{"compound": "Ca4Cu3S5", "space_group": "P63/mmc", "method": "r2SCAN meta-GGA", "net moment [μB per atom]": 0.00}
{"compound": "CuMg17C18N36", "space_group": "C2/m", "method": "r2SCAN meta-GGA", "net moment [μB per atom]": 0.01}
{"compound": "MgCu5O8", "space_group": "P-1", "method": "r2SCAN meta-GGA", "net moment [μB per atom]": 0.00}
{"compound": "Ag4Ca3Si3", "space_group": "Cmc21", "method": "r2SCAN meta-GGA", "net moment [μB per atom]": 0.00}
{"compound": "ZnFe", "space_group": "P4/mmm", "method": "r2SCAN meta-GGA", "net moment [μB per atom]": 1.26}
{"compound": "Zn2GaO3(NO3)", "space_group": "Pbca", "method": "r²SCAN+rVV10", "net moment [μB per atom]": 0.00}
{"compound": "W2CuSn", "space_group": "P4/nmm", "method": "r2SCAN meta-GGA", "net moment [μB per atom]": 0.00}
{"compound": "TiPt2Ge", "space_group": "Pnma", "method": "r2SCAN meta-GGA", "net moment [μB per atom]": 0.00}
{"compound": "HgSnAs2", "space_group": "I-42d", "method": "r2SCAN meta-GGA", "net moment [μB per atom]": 0.00}
{"compound": "tribarium tungstate", "space_group": "P21/c", "method": "r2SCAN meta-GGA", "net moment [μB per atom]": 0.00}
{"compound": "manganese ditelluride", "space_group": "P-3m1", "method": "r2SCAN meta-GGA", "net moment [μB per atom]": 1.04}
{"compound": "VNb8CrO7", "space_group": "P4/mmm", "method": "r2SCAN meta-GGA", "remark": "the magnetic order is undecided", "net moment [μB per atom]": 0.08}
{"compound": "Rh2BiO6", "space_group": "Pnnm", "method": "r2SCAN meta-GGA", "net moment [μB per atom]": 0.11}
{"compound": "witherite (barium carbonate)", "space_group": "Pnma", "method": "r2SCAN meta-GGA", "net moment [μB per atom]": 0.00}
{"compound": "Cu2AgPO4", "space_group": "P4/nmm", "method": "r²SCAN+rVV10", "net moment [μB per atom]": 0.00}
{"compound": "NiCrSm2Si4", "space_group": "Pmmn", "method": "r2SCAN meta-GGA", "remark": "4f moments left out", "net moment [μB per atom]": 0.00}
{"compound": "Au2PtHfSr", "space_group": "Pmmm", "method": "r2SCAN meta-GGA", "net moment [μB per atom]": 0.00}
{"compound": "ReNBr", "space_group": "Pmmn", "method": "r²SCAN+rVV10", "net moment [μB per atom]": 0.00}
{"compound": "yttrium borate", "space_group": "Pnma", "method": "r2SCAN meta-GGA", "net moment [μB per atom]": 0.00}
{"compound": "CrIn2O3", "space_group": "P-3", "method": "r²SCAN+U", "remark": "the magnetic order is undecided", "net moment [μB per atom]": 0.50}
{"compound": "Bi2TeSe5", "space_group": "R-3m", "method": "r²SCAN+rVV10", "net moment [μB per atom]": 0.00}
{"compound": "Hg2La", "space_group": "P6/mmm", "method": "r2SCAN meta-GGA", "net moment [μB per atom]": 0.07}
{"compound": "Ni5Hf2N", "space_group": "Cmcm", "method": "r2SCAN meta-GGA", "remark": "the magnetic order is undecided", "net moment [μB per atom]": 0.13}
{"compound": "WVSi2", "space_group": "Pm", "method": "DFT (PBEsol)", "net moment [μB per atom]": 0.00}